Simulation summary

Within r²SCAN, CaGe2Ni2Sc (#164) is found to have a number of 3d electrons per scandium atom in filled states of 2.0, a scandium 3d band centre (filled states only, Fermi level at zero) of -2.36 eV, a number of 3d electrons per nickel atom in filled states of 8.9, a nickel 3d band centre (filled states only, Fermi level at zero) of -1.81 eV, a number of 4s electrons per germanium atom in filled states of 1.5 and a germanium 4s band centre (filled states only, Fermi level at zero) of -8.83 eV.